Simulation summary

According to DFT (r2SCAN), an O vacancy with 2 La in place of Zr and Hf beside it near the interface of orthorhombic Hf0.5Zr0.5O2(100) on amorphous SiO2 (0.7 Å into the orthorhombic Hf0.5Zr0.5O2 from interface 1) (remark: one site in one model; not checked against measurements) has a passivation reaction energy (negative if exothermic) exchanging atoms with double hcp La, hcp Zr and hcp Hf (Fermi level at mid-gap of orthorhombic Hf0.5Zr0.5O2) of 0.04 eV.